Computed values

Sc2Se2Te, Bi substituting for Te in a sheet, 1 in 7
functional: PBEsol
substitution energy: 1.80 eV

VF4, O substituting for F (1-fold site) in a sheet, 6.25% O
functional: LDA
ΔA_atom/A_atom: -0.468 %